Calculated properties

NbPd2 (Immm), at 12 GPa / LDA / density of states within about 0.2 eV of the Fermi energy: 0.586 states/eV per atom / average v_F: 5.809 10⁵ m/s
Ga2InNAs2 (P3m1) / PET-OMat-S (machine-learned potential) / volume: 21 Å³/atom
UCo2Si2 (Fmmm), +3% biaxial strain in the (001) plane / HSE06 / net spin moment: 0.3 μ_B/atom
C2H8INOGe (P-1), at 4.5 GPa / rev-vdW-DF2 / computed min. direct gap: 3.212 eV
NaCaIrH6 (P4/nmm), +0.8% biaxial strain in the (001) plane / HSE06 / electron band mass: 0.53 m_0
PuGa (I4/mmm) / HSE06 / net spin moment: 2.7 μ_B/atom
ZrS2O6 (P-3m1), on the lattice of ZrSe2O6 / DD-RSH-CAM / computed VBM–CBM gap: 6.0 eV
Fe14AlSn (Cmmm), +1% biaxial strain in the (010) plane / CHGNet 0.3.0 (machine-learned potential) / strain energy per atom: 1.481 meV atom⁻¹ / mean in-plane normal stress in the tension-positive convention: 1.919 GPa
CoPtPd6Si8 (Pm) / MACE-MPA-0 (machine-learned potential) / minimum optical phonon frequency ω_min at the Γ point (imaginary modes negative): 63.74 cm⁻¹
Li2PbSnS2Se2 (P-421m) / r2SCAN / volume: 25 Å³/atom
Co3Ag3Cu (Cm) / MACE-MPA-0 (machine-learned potential) / incompressibility: 121 GPa
HfMoSe3Te (P3m1) / rVV10 / E_f: -0.7 eV/atom
BePb4SSe4 (I4/m) / r2SCAN / E_f: -0.5 eV/atom
ZnB2GeN4 (I-42m) / PBEsol / D_calc: 5.402 g/cm3 / average nearest-neighbor distance: 1.698 Å / unit-cell edge length a: 3.970 Å / unit-cell parameter c: 8.411 Å / average of the 4 shortest interatomic distances from the B site: 1.634 Å
BaGa4O7 (Pmn21) / SevenNet-l3i5 (machine-learned potential) (remark: without LO-TO splitting) / highest phonon wavenumber at q = 0 (without LO–TO splitting): 733 cm⁻¹
LaIrSbO6 (P312) / PBEsol / E_f: -1.9 eV/atom
BaTi2GaO6 (Cm) / AM05 / density of states within about 0.2 eV of the Fermi energy: 0.325 states/eV per atom / spin polarization around the Fermi energy: 57.63 % / maximum local spin moment: 0.522 μB
BaMgAgGa (R3m) / CHGNet 0.3.0 (machine-learned potential) / volume: 29 Å³/atom
TaNb2Co2Al7 (Cm), +1.5% uniaxial strain along [010] / PET-OMat-S (machine-learned potential) / volume: 15 Å³/atom
ordered Mg0.375Cd0.25Zn0.375O (Cm), at 12 GPa / LDA / electron band mass: 0.21 m_0
Fe3Si2 (R-3m), -2.25% biaxial strain in the (0001) plane / PBEsol+DMFT / computed VBM–CBM gap: 0.0 eV
TiRuAl (Amm2), -3% uniaxial strain along [001] / r2SCAN+rVV10 / density of states within about 0.4 eV of the Fermi energy: 0.958 states/eV per atom
Zr3CoSi3 (C2/m) / N12 (remark: doubtful: it includes the strain energy of another functional's geometry) / E_f: -1.2 eV/atom
W2Mn3Co (R-3m) / OFR2 / density of states within about 0.2 eV of the Fermi energy: 1.029 states/eV per atom